Computed values

Within HSE06 hybrid DFT, interstitial Ru in Si2ON2 (Cmc21) (with the pure elements as reservoirs) (remark: a lower state may be missing; a hybrid suits this metal reservoir poorly; not checked against measurements) is found to have a formation energy in the +2 charge state with the Fermi level at the valence band maximum of 0.08 eV. Within HSE06-D3(BJ)//r2SCAN+rVV10 with a ωB97M-V cluster correction, the reaction Si-H* + MgCp2 → Si-C5H5* + MgH(C5H5) (ligand's swap with surface hydrogen) on 2×1-reconstructed Si(100) surface with each dimer atom capped by a single hydrogen atom (1.18 nm² cell) (remark: not checked against measurements) is found to have a ΔE_ads of the pre-reaction complex (negative when bound) of -0.58 eV, a ΔE_rxn (separated reactants → separated products) of 1.04 eV, an energy change on going from infinitely separated reactants to surface-bound products, before any desorb of 0.66 eV and a desorption energy of the gas-phase product of 0.39 eV. Within HISS, a Ge dangling bond (backed by two Ge and one O) near the interface of Al2O3 on Ge(001) (0.3 Å into the Ge from interface 2, the lower (001) face of Ge against Al2O3, total charge 0, reaction: Ge-H + HF → Ge-F + H2) (remark: one path at one site in one model; the products have a lower arrangement; not checked against measurements) is found to have a final-state energy relative to the isolated neutral passivated site and gas-phase HF of 1.06 eV. SiBrI adsorbed on Si-terminated ZrSi2(021) (axes c < a < b) was studied in rev-vdW-DF2, where its q_ads (Bader) equals -0.28 e, its ΔΦ (after minus before adsorption) at one adsorbate per 0.92 nm² equals 0.07 eV and its wavenumber of the stiffest harmonic adsorbate mode equals 393 cm⁻¹. Within r2SCAN ΔSCF on r2SCAN+rVV10 geometries, a C atom (bonded to 3 H and C) of intact adsorbed BuPO3H2 on a-Al2O3 functionalized with OH at 7.2 groups/nm² (coverage 0.45 per nm²) (remark: not checked against measurements; one small patch, and a learned potential made the glass; the surface is metastable, as it has a lower form) is found to have a core-level C 1s binding-energy shift (relative to C bonded to 3 H and C in gaseous BuPO3H2) of -0.78 eV, an initial-state part of the C 1s shift (relative to C bonded to 3 H and C in gaseous BuPO3H2) of 0.15 eV and a final-state (screening) part of the C 1s shift (relative to C bonded to 3 H and C in gaseous BuPO3H2) of -0.93 eV. Sr on Ga's site in β-Ga2O3 (C2/m) (charge +1, spin 1, on the Ga site with 6 O at a mean 2.00 Å, about Cs symmetry, nucleus: Ga with 6 O at 1.93 to 2.08 Å, 4.11 Å from the atom with the most spin, mean of 2 alike) was studied in HSE06 hybrid DFT (remark: a lower, rearranged state exists), where its CQ(⁶⁹Ga) equals 18.8 MHz, its EFG asymmetry (Vxx − Vyy)/Vzz equals 0.36, its ∫(ρ↑ − ρ↓) dV over the atom's Voronoi cell equals 0.001 electrons, its integrated s spin density inside the atomic PAW sphere equals -0.002 electrons and its d-projected spin magnetization within the atom's PAW sphere equals 0.003 electrons. Within ωB97M-V/SMD//B3LYP-D4, the first intermediate species in the splitting of the Si–O linkage of SiF3–OSiH3 (a molecular cluster model of SiO2) by HF attack in water (1 further explicit water, etchant at 1 mol/L, associative path; at this point: adduct) is found to have a Wiberg index of the scissile Si–O bond to the leaving group of 0.61, an IAO atomic charge at the Si centre of 2.06 e and a leaving O atom charge (IAO) of -0.96 e. P42/nmc Hf0.5Zr0.5O2 containing 1.56% uncompensated V_O per O site (clamped to the polar phase's (001) plane at 0% biaxial strain, in its own lowest orientation, one quasi-random Hf16Zr16O63 cell) was studied in HSE06 on r2SCAN+rVV10 geometries (remark: the same calculation in r2SCAN+rVV10 missed its lab check), where its energy relative to the polar orthorhombic Pca2_1 film equals 55.9 meV per formula unit. the exchange reaction InHF2(g) + SiH4(g) → InH2F(g) + SiH3F(g) was studied in transition-state theory with Eckart tunneling on PBE0-D3(BJ)//ωB97X-D3(BJ) (remark: not checked against measurements; overstated, as the saddle lies below the reactants), where its log₁₀[k∞(100 °C)/(cm³ molec⁻¹ s⁻¹)] equals -13.2, its log₁₀[k∞(200 °C)/(cm³ molec⁻¹ s⁻¹)] equals -13.2, its log₁₀[k∞(300 °C)/(cm³ molec⁻¹ s⁻¹)] equals -13.1 and its log₁₀[k∞(400 °C)/(cm³ molec⁻¹ s⁻¹)] equals -13.0. An O atom (bonded to 1 In and 3 Zn at 2.05 to 2.16 Å) in amorphous In-Zn-O with In:Zn = 1:2 (defect-free, quenched sample 6) was studied in r2SCAN with semicore states (remark: such values missed their lab check; a learned potential made the glass), where its ¹⁷O QCC (C_Q) equals 5.71 MHz. diffusion of the pair of substitutional Pd and a vacancy on Ni sites along the Σ3 (112)[1-10] symmetric tilt grain boundary in CsCl-type NiAl was studied in RPBE (remark: not checked against measurements; a path might leave an antisite behind; a lower path may exist), where its migration energy along [11-1] equals 2.32 eV, its excess migration barrier over bulk for the easiest direction equals -0.17 eV and its migration barrier in the easiest direction minus the bulk's, plus the segregation energy equals -0.41 eV. Within HSE06 hybrid DFT, an O vacancy (charge +1; the missing O was bonded to 1 In and 2 Ga; nearest metals Ga at 1.8 Å, Ga at 1.9 Å, In at 2.0 Å, Ga at 3.0 Å and Ga at 3.3 Å) in amorphous In-Ga-O with In:Ga = 1:2 (remark: not checked against measurements; a learned potential made the glass) is found to have an energy measured from the midpoint of the two neighbouring charge states' energies (never thermodynamically stable if positive) of 1.10 eV. Within ωB97M-V//r2SCAN+rVV10, the reaction CoH* + Cl* → CoHCl(g) at the added Co atom (originally bonded to 4 Cl) on CoCl2(10-14) with a single CoCl2 unit added (1.49 nm² cell) (remark: not checked against measurements; a structure isn't fully relaxed) is found to have an energy cost of releasing the etch product from the surface into the gas phase of 1.47 eV. Within HSE06 + one-dimensional multiphonon theory, C on Si's site next to F on O's site in α-quartz SiO2 (P3221) (net spin 1 μB at charge 0 and 0 μB at charge -1, in a metastable form at charge -1) (remark: it has rearranged away from the named sites; such values missed their lab check badly, and real capture can be far faster) is found to have a direct MPE electron capture cross section at 300 K (initial charge 0) of 1.5e-14 cm², a direct MPE electron capture cross section at 150 K (initial charge 0) of 1.8e-14 cm², a direct MPE electron capture cross section at 450 K (initial charge 0) of 1.4e-14 cm², an electron capture coefficient Cn at 300 K by direct multiphonon capture, initial charge state 0 of 2.4e-07 cm³/s and a thermal activation energy of σn near 300 K, electron capture at q = 0 of -0.01 eV. The point defect Ir_Mg in ordered Mg0.25Zn0.75Se (P-43m, #215) (an ordered alloy) was studied in r2SCAN with HSE06 band edges (remark: spin-orbit coupling matters here, and is left out; less sure for a partly filled d or f shell; a charge may not be stable; an unsure finite-size correction; the host's gap may be too narrow), where its (+2/+3) triple donor level above the valence band equals 0.09 eV and its (+2/+3) triple donor level below the conduction band equals 2.55 eV. The Nb_Hf–O_i center in monoclinic HfO2 (charge -1, atom: Hf with 8 O at 2.04 to 2.36 Å, 2.2 Å from the defect) was studied in r2SCAN ΔSCF (remark: such values missed their lab check, which had only other elements; the frozen core may make Hf's shifts 10 to 20% too large), where its Hf 4f core-level shift relative to the perfect crystal equals -0.27 eV, its initial-state component of the hafnium 4f XPS chemical shift, referenced to the defect-free host equals -0.20 eV and its final-state contribution to the Hf 4f core-level shift relative to the perfect crystal equals -0.07 eV. Within HSE06 on r2SCAN geometries, N-substituted ZnTe (F-43m, Te-site dopant fraction 6.25%, dopant concentration 1.1×10²¹ cm⁻³) (periodic array of neutral dopants, at the undoped r2SCAN+rVV10 lattice, no spin-orbit coupling) (remark: not checked against measurements) is found to have a Fermi energy below the valence band edge for jellium doping of the pure host to the same hole density of 0.260 eV. Within r2SCAN meta-GGA, a Si vacancy near the nitrided SiO2/4H-SiC interfaces on both polar faces (3.2 Å into the 4H-SiC from interface 1, the Si face, (0001), of 4H-SiC against nitrided SiO2) (remark: one site in one model; a metastable level in HSE06; the defect moves or rebonds away from this site; a broken-symmetry spin state; the same calculation in HSE06 missed its lab check) is found to have an Et − Ev (0/-1), 4H-SiC of 1.26 eV. Within HSE06 hybrid DFT, a substitutional fluorine impurity (F_O) in an amorphous oxide of Ga and Zn in the atomic ratio 1:5 (at an O site originally bonded to Ga at 1.80 Å, Ga at 1.82 Å, Zn at 1.96 Å) (remark: a learned potential made the glass; not checked against measurements; one site in one model; one of its charges may have a lower form; the ion has left its site, so it's more like an interstitial near a neutral vacancy; includes a lasting rearrangement of the glass) is found to have a (-1/+1) transition level below the conduction band of -0.63 eV. SiCl4 adsorbed on Ru/Si-terminated CsCl-type RuSi(110) precovered with 16.5 Ru per nm² (0.97 nm² cell) was studied in r2SCAN+rVV10//rev-vdW-DF2 (remark: the same calculation in rev-vdW-DF2 missed its lab check on clean surfaces; the program warned about an electronic state), where its adsorption energy (negative values indicate binding) equals -1.12 eV. Within rev-vdW-DF2//r2SCAN+rVV10, the reaction H2(g) + CH3* → H* + CH4(g) (exchange with a surface group; the molecule's H atom bonds to the surface group's C atom, and the rest of the molecule stays on the surface) at a surface In atom on otherwise clean InN(11-20) surface (a neighbouring N bears H, 1.40 nm² cell) (remark: not checked against measurements) is found to have a barrier height referenced to the adsorbed state of 1.18 eV, a ΔETS with reactants at infinite separation as reference of 1.10 eV, an Ea,rev (from adsorbed products) of 1.28 eV and an overall activation energy, largest rise from any state to a later one, with desorption included of 1.18 eV. Within ωB97M-V//ωB97X-D3(BJ), gaseous NbPhCl3 (name: trichloro(phenyl)niobium) (remark: not checked against measurements) is found to have an EA_ad of 2.37 eV. Within DFT-LDA, an anatase cell of 8 TiO2 units with 2 Al and 1 Mo occupying Ti positions (lowest arrangement found, stress-free) (remark: the same calculation in r2SCAN+rVV10 missed its lab check; these methods wrongly put other TiO2 phases below rutile) is found to have an energy with the rutile phase taken as zero of -5.9 meV per formula unit. a cluster of 5 Pt atoms on W(110) precovered with 0.5 ML of O at threefold sites in a (2×1) pattern (unreacted with the surface) was studied in DFT (PBEsol) (remark: the same calculation in r2SCAN+rVV10 missed its lab check; a larger cell may hold a lower, longer shape; rests on an intact structure that is metastable against reacting with the surface; the flat form may be barely stable, or a saddle; the flat form isn't level), where its E_upright/heaped − E_flat equals 0.13 eV.